Simulation summary

GGA-PBEsol gives tetragonal P42/nmc HfO₂ with Nd substituting 6.25% of the cation sites and charge-compensating vacancies on 1.56% of the O sites (clamped to the polar phase's (111) plane at -2% biaxial strain, in its own lowest orientation, one quasi-random Hf30Nd2O63 cell) (remark: the same calculation in r2SCAN+rVV10 missed its lab check; the tetragonal cell is distorted, and is tetragonal only on average; linear only in small fields) a mean static permittivity (at fixed strain) of 31.5, a static permittivity normal to the film (at fixed strain, with its fourfold axis at about 55° to the film's normal) of 37.3, a lowest principal static permittivity (at fixed strain) of 26.0, a middle principal static permittivity (at fixed strain) of 28.0 and a highest principal static permittivity (at fixed strain) of 40.3. DFT-LDA gives barium and molybdenum co-doped tetragonal-phase ZrO₂ (P42/nmc), at 6.25% and 6.25% of cation sites, respectively (stress-free, one quasi-random Zr28Ba2Mo2O64 cell) (remark: the same calculation in r2SCAN+rVV10 missed its lab check) a mean static permittivity (at fixed strain) of 42.9, a lowest principal static permittivity (at fixed strain) of 26.2, a middle principal static permittivity (at fixed strain) of 43.5 and a highest principal static permittivity (at fixed strain) of 59.0. r2SCAN+rVV10 with PBEsol's Born charges and ε∞ gives rutile TiO₂ with 1 Mg_Ti and 1 V_O per 8-f.u. cell (lowest arrangement found, (101) film clamped to the lattice of IrO2, space group P1, the ideal rutile cell's axes, single domain at 0 K and fixed strain) (remark: this method missed its lab check; for one orientation of the dopants; undoped rutile TiO2 comes out much too soft) a mean static permittivity of 71.4, a static permittivity normal to the film of 79.0, a static permittivity along a of 67.5, a static permittivity along b of 59.4 and a static permittivity along c of 87.5. DFT-LDA gives tetragonal (P42/nmc) HfO2 (clamped to the polar phase's (111) plane at 0% biaxial strain, in its own lowest orientation) (remark: the same calculation in r2SCAN+rVV10 missed its lab check; functionals disagree widely) a mean static permittivity (at fixed strain) of 57.6, a static permittivity normal to the film (at fixed strain, with its fourfold axis at about 55° to the film's normal) of 62.5, a lowest principal static permittivity (at fixed strain) of 18.0, a middle principal static permittivity (at fixed strain) of 66.8 and a highest principal static permittivity (at fixed strain) of 87.9. DFT-LDA predicts that monoclinic (P21/c) ZrO2 with Ce on 12.5% of the cation sites (clamped to the polar phase's (001) plane at -2% biaxial strain, in its own lowest orientation, one quasi-random Zr28Ce4O64 cell) (remark: not checked against measurements; the monoclinic phase is strongly distorted) has a mean static permittivity (at fixed strain) of 21.4, a static permittivity normal to the film (at fixed strain, with its long axis along the film's normal and its twofold axis in the film's plane) of 19.7, a mean optical permittivity of 5.59, a lowest principal static permittivity (at fixed strain) of 19.7, a middle principal static permittivity (at fixed strain) of 20.1 and a highest principal static permittivity (at fixed strain) of 24.6. r²SCAN predicts that polar orthorhombic (Pca21) Hf0.5Zr0.5O2 with In on 3.12% of the cation sites and Ta on 3.12% of the cation sites (stress-free, one quasi-random Hf15Zr15InTaO64 cell) has a mean static permittivity (at fixed strain) of 23.8, a static permittivity along the long axis a (at fixed strain) of 20.7, a static permittivity along b (at fixed strain) of 26.0 and a static permittivity along the polar axis c (at fixed strain) of 24.8. r2SCAN+rVV10 predicts that the monoclinic P21/c phase of ZrO₂ with 1.56% of the O atoms removed for charge compensation and 6.25% of the cations replaced by La, layer by layer, in adjacent cation planes normal to the b axis of the ferroelectric phase (stress-free, Zr30La2O63 cell) has a mean static permittivity (at fixed strain) of 20.8, a lowest principal static permittivity (at fixed strain) of 17.4, a middle principal static permittivity (at fixed strain) of 21.8 and a highest principal static permittivity (at fixed strain) of 23.1. r2SCAN+rVV10 gives polar o-Hf₀.₅Zr₀.₅O₂ co-doped on the cation sublattice with Sc (12.5%) and Nb (12.5%) (stress-free, one quasi-random Hf12Zr12Sc4Nb4O64 cell) a mean static permittivity (at fixed strain) of 24.7, a static permittivity along the long axis a (at fixed strain) of 21.7, a static permittivity along b (at fixed strain) of 26.6 and a static permittivity along the polar axis c (at fixed strain) of 25.8. GGA-PBEsol predicts that Be-doped monoclinic Hf₀.₅Zr₀.₅O₂ (P21/c) with Be on 3.12% of cation sites and charge-compensating vacancies on 1.56% of O sites (stress-free, one quasi-random Zr16Hf15BeO63 cell) has a mean static permittivity (at fixed strain) of 19.0, a lowest principal static permittivity (at fixed strain) of 15.8, a middle principal static permittivity (at fixed strain) of 20.0 and a highest principal static permittivity (at fixed strain) of 21.3. GGA-PBEsol gives B1 MgO with 4 substitutional Be on the Mg sublattice per 16-formula-unit supercell (one quasi-random cell, (111) film clamped to the lattice of NbN, space group P1, pseudocubic axes a ≤ b ≤ c, single domain at 0 K and fixed strain) (remark: the same calculation in r2SCAN+rVV10 missed its lab check; the rock-salt cell is probably only metastable; the rock-salt cell is far from its ideal form; for one orientation of the dopants; r2SCAN+rVV10 misses the rise in permittivity seen in real (Be,Mg)O films) a mean static permittivity of 12.9, a static permittivity normal to the film of 13.8, a static permittivity along a of 6.53, a static permittivity along b of 7.92 and a static permittivity along c of 24.3. DFT-LDA predicts that anatase-phase TiO₂ ((100) film at +1% biaxial strain, space group Imma, the ideal anatase cell's axes, single domain at 0 K and fixed strain) (remark: the same calculation in r2SCAN+rVV10 missed its lab check) has a mean static permittivity of 46.8, a static permittivity normal to the film of 48.2, a static permittivity along a of 48.2, a static permittivity along b of 64.2 and a static permittivity along c of 28.1. HSE gives tetragonal (P42/nmc) Hf₀.₅Zr₀.₅O₂ co-doped with Y on 3.12% and Sc on 3.12% of the cation sites, with compensating vacancies on 1.56% of the O sites (stress-free, one quasi-random Hf15Zr15YScO63 cell) (remark: the same calculation in r2SCAN+rVV10 missed its lab check) a mean static permittivity (at fixed strain) of 55.5, a lowest principal static permittivity (at fixed strain) of 19.2, a middle principal static permittivity (at fixed strain) of 71.5 and a highest principal static permittivity (at fixed strain) of 75.9. GGA-PBEsol predicts that rutile-structured TiO₂ with Ti-site Zr substitution (3 in 8 f.u.) (one quasi-random cell, stress-free, space group Cm, the ideal rutile cell's axes a ≤ b, single domain at 0 K and fixed strain) (remark: the same calculation in r2SCAN+rVV10 missed its lab check; the cell is polar, so this may be a frozen ferroelectric's response; undoped rutile TiO2 comes out much too soft) has a mean static permittivity of 78.1, a static permittivity along a of 70.4, a static permittivity along b of 65.2 and a static permittivity along c of 98.6. DFT-LDA predicts that a (100) superlattice of rutile TiO2 and HfO2 (2 and 1 cation planes in turn, stress-free, space group Pnn2, the ideal rutile cell's axes, single domain at 0 K and fixed strain) (remark: the same calculation in r2SCAN+rVV10 missed its lab check; the rutile cell can't hold a distortion that may lower it; the cell is polar, so this may be a frozen ferroelectric's response; undoped rutile TiO2 comes out much too soft) has a mean static permittivity of 66.1, a static permittivity normal to the layers of 53.2, a static permittivity along a of 53.2, a static permittivity along b of 59.9 and a static permittivity along c of 85.2. r²SCAN gives tetragonal (P42/nmc) HfO2 with Al on 3.12% of the cation sites, Gd on 3.12% of the cation sites and compensating vacancies on 1.56% of the O sites (stress-free, one quasi-random Hf30AlGdO63 cell) (remark: the same calculation in r2SCAN+rVV10 missed its lab check; the tetragonal cell is distorted, and is tetragonal only on average; linear only in small fields) a mean static permittivity (at fixed strain) of 30.3, a lowest principal static permittivity (at fixed strain) of 19.0, a middle principal static permittivity (at fixed strain) of 34.6 and a highest principal static permittivity (at fixed strain) of 37.4. HSE gives m-phase ZrO₂ (P21/c) with a titanium content of 37.5% of all cations (stress-free, one quasi-random Zr20Ti12O64 cell) a mean static permittivity (at fixed strain) of 24.3, a lowest principal static permittivity (at fixed strain) of 18.2, a middle principal static permittivity (at fixed strain) of 24.2 and a highest principal static permittivity (at fixed strain) of 30.4. HSE gives Pca21-phase HfO₂ with W on 6.25% and vacancies on 3.12% of the cation sites, the vacancies compensating the dopant charge (stress-free, one quasi-random Hf29W2O64 cell) a mean static permittivity (at fixed strain) of 23.8, a static permittivity along the long axis a (at fixed strain) of 20.0, a static permittivity along b (at fixed strain) of 23.8 and a static permittivity along the polar axis c (at fixed strain) of 27.4. DFT-LDA predicts that tetragonal P42/nmc ZrO₂ with Sc substituting 6.25% of the cation sites and charge-compensating vacancies on 1.56% of the O sites (clamped to the polar phase's (111) plane at -3% biaxial strain, in its own lowest orientation, one quasi-random Zr30Sc2O63 cell) (remark: the same calculation in r2SCAN+rVV10 missed its lab check) has a mean static permittivity (at fixed strain) of 34.5, a static permittivity normal to the film (at fixed strain, with its fourfold axis at about 55° to the film's normal) of 44.6, a lowest principal static permittivity (at fixed strain) of 20.6, a middle principal static permittivity (at fixed strain) of 29.9 and a highest principal static permittivity (at fixed strain) of 53.1. DFT-LDA gives Ruddlesden-Popper Ba4Zr3O10 (stress-free, space group Cmce, the ideal Ruddlesden-Popper cell's axes a ≤ b, single domain at 0 K and fixed strain) (remark: its symmetry isn't settled; one mode may be slightly unstable) a mean static permittivity of 42.0, a static permittivity along a of 48.8, a static permittivity along b of 48.8 and a static permittivity along c of 28.3. HSE predicts that the monoclinic P21/c phase of ZrO₂ with 3.12% of the O atoms removed for charge compensation and 12.5% of the cations replaced by Al, layer by layer, in adjacent cation planes normal to the b axis of the ferroelectric phase (stress-free, Zr28Al4O62 cell) has a mean static permittivity (at fixed strain) of 18.0, a lowest principal static permittivity (at fixed strain) of 15.8, a middle principal static permittivity (at fixed strain) of 18.2 and a highest principal static permittivity (at fixed strain) of 19.9. r²SCAN gives scandium and vanadium co-doped tetragonal-phase ZrO₂ (P42/nmc), at 6.25% and 6.25% of cation sites, respectively (stress-free, one quasi-random Zr28Sc2V2O64 cell) (remark: the same calculation in r2SCAN+rVV10 missed its lab check; the tetragonal cell is distorted, and is tetragonal only on average; the cell is held, and may deform if free) a mean static permittivity (at fixed strain) of 46.1, a lowest principal static permittivity (at fixed strain) of 22.1, a middle principal static permittivity (at fixed strain) of 46.2 and a highest principal static permittivity (at fixed strain) of 70.0. r2SCAN+rVV10 gives strontium-doped Hf₀.₅Zr₀.₅O₂ in the polar Pca2_1 phase, Sr on 6.25% of cation sites with compensating V_O on 3.12% of O sites ((111) film at 0% biaxial strain, one quasi-random Hf15Zr15Sr2O62 cell) (remark: not checked against measurements) a mean static permittivity (at fixed strain) of 23.2, a static permittivity normal to the film (at fixed strain) of 23.9, a mean optical permittivity of 4.77, a static permittivity along the long axis a (at fixed strain) of 20.8, a static permittivity along b (at fixed strain) of 23.4 and a static permittivity along the polar axis c (at fixed strain) of 25.4. DFT-LDA predicts that Ga-doped monoclinic Hf₀.₅Zr₀.₅O₂ (P21/c) with Ga on 12.5% of cation sites and charge-compensating vacancies on 3.12% of O sites (clamped to the polar phase's (001) plane at 0% biaxial strain, in its own lowest orientation, one quasi-random Hf14Zr14Ga4O62 cell) (remark: not checked against measurements) has a mean static permittivity (at fixed strain) of 17.9, a static permittivity normal to the film (at fixed strain, with its long axis along the film's normal and its twofold axis in the film's plane) of 15.6, a mean optical permittivity of 5.02, a lowest principal static permittivity (at fixed strain) of 15.5, a middle principal static permittivity (at fixed strain) of 18.8 and a highest principal static permittivity (at fixed strain) of 19.5. GGA-PBEsol predicts that yttrium-doped Hf₀.₅Zr₀.₅O₂ in the polar Pca2_1 phase, Y on 12.5% of cation sites with compensating V_O on 3.12% of O sites ((111) film at +2% biaxial strain, one quasi-random Hf14Zr14Y4O62 cell) (remark: not checked against measurements; the polar phase is strongly distorted; linear only in small fields) has a mean static permittivity (at fixed strain) of 34.4, a static permittivity normal to the film (at fixed strain) of 30.2, a static permittivity along the long axis a (at fixed strain) of 26.3, a static permittivity along b (at fixed strain) of 30.8 and a static permittivity along the polar axis c (at fixed strain) of 46.0. HSE gives La-doped monoclinic HfO₂ (P21/c) with La on 12.5% of cation sites and charge-compensating vacancies on 3.12% of O sites (stress-free, one quasi-random Hf28La4O62 cell) a mean static permittivity (at fixed strain) of 18.3, a lowest principal static permittivity (at fixed strain) of 16.0, a middle principal static permittivity (at fixed strain) of 18.6 and a highest principal static permittivity (at fixed strain) of 20.3. GGA-PBEsol gives tetragonal (P42/nmc) Hf0.5Zr0.5O2 with Zn on 3.12% of the cation sites and compensating vacancies on 1.56% of the O sites (clamped to the polar phase's (111) plane at 0% biaxial strain, in its own lowest orientation, one quasi-random Zr16Hf15ZnO63 cell) (remark: the same calculation in r2SCAN+rVV10 missed its lab check) a mean static permittivity (at fixed strain) of 59.2, a static permittivity normal to the film (at fixed strain, with its fourfold axis at about 55° to the film's normal) of 70.3, a lowest principal static permittivity (at fixed strain) of 20.5, a middle principal static permittivity (at fixed strain) of 65.5 and a highest principal static permittivity (at fixed strain) of 91.5. DFT-LDA gives B1 MgO with 2 substitutional Be on the Mg sublattice per 16-formula-unit supercell (one quasi-random cell, (001) film at -1% biaxial strain, space group P1, pseudocubic axes a ≤ b, single domain at 0 K and fixed strain) (remark: the same calculation in r2SCAN+rVV10 missed its lab check; r2SCAN+rVV10 misses the rise in permittivity seen in real (Be,Mg)O films) a mean static permittivity of 9.87, a static permittivity normal to the film of 10.4, a static permittivity along a of 9.13, a static permittivity along b of 10.1 and a static permittivity along c of 10.4. GGA-PBEsol predicts that Y,Ga-codoped polar orthorhombic (Pca2_1) ZrO₂ with Y on 6.25% and Ga on 6.25% of the cation sites and compensating vacancies on 3.12% of the O sites (stress-free, one quasi-random Zr28Y2Ga2O62 cell) (remark: linear only in small fields) has a mean static permittivity (at fixed strain) of 32.8, a static permittivity along the long axis a (at fixed strain) of 22.1, a static permittivity along b (at fixed strain) of 28.9 and a static permittivity along the polar axis c (at fixed strain) of 47.5. DFT-LDA predicts that monoclinic HfO₂ (P21/c) with uncompensated O vacancies on 3.12% of O sites (stress-free, Hf32O62 cell) (remark: not checked against measurements) has a mean static permittivity (at fixed strain) of 17.9, a mean optical permittivity of 5.57, a lowest principal static permittivity (at fixed strain) of 14.5, a middle principal static permittivity (at fixed strain) of 18.7 and a highest principal static permittivity (at fixed strain) of 20.6. GGA-PBEsol predicts that Ca-doped monoclinic Hf₀.₅Zr₀.₅O₂ (P21/c) with Ca on 3.12% of cation sites and charge-compensating vacancies on 1.56% of O sites (clamped to the polar phase's (111) plane at 0% biaxial strain, in its own lowest orientation, one quasi-random Zr16Hf15CaO63 cell) (remark: not checked against measurements; the monoclinic phase is strongly distorted) has a mean static permittivity (at fixed strain) of 27.0, a static permittivity normal to the film (at fixed strain, with its long axis at about 55° to the film's normal, its twofold axis at about 55° to the film's normal and the normal within its acute angle) of 22.7, a mean optical permittivity of 5.06, a lowest principal static permittivity (at fixed strain) of 17.3, a middle principal static permittivity (at fixed strain) of 24.3 and a highest principal static permittivity (at fixed strain) of 39.4. r²SCAN predicts that magnesium-doped HfO₂ in the polar Pca2_1 phase, Mg on 9.38% of cation sites with compensating V_O on 4.69% of O sites (stress-free, one quasi-random Hf29Mg3O61 cell) has a mean static permittivity (at fixed strain) of 22.2, a static permittivity along the long axis a (at fixed strain) of 18.9, a static permittivity along b (at fixed strain) of 22.8 and a static permittivity along the polar axis c (at fixed strain) of 24.8. GGA-PBEsol predicts that m-Hf₀.₅Zr₀.₅O₂ (P21/c) (clamped to the polar phase's (111) plane at +3% biaxial strain, in its own lowest orientation, one quasi-random Hf16Zr16O64 cell) (remark: not checked against measurements) has a mean static permittivity (at fixed strain) of 20.9, a static permittivity normal to the film (at fixed strain, with its long axis at about 55° to the film's normal, its twofold axis at about 55° to the film's normal and the normal within its obtuse angle) of 21.1, a mean optical permittivity of 5.27, a lowest principal static permittivity (at fixed strain) of 16.9, a middle principal static permittivity (at fixed strain) of 22.0 and a highest principal static permittivity (at fixed strain) of 23.9.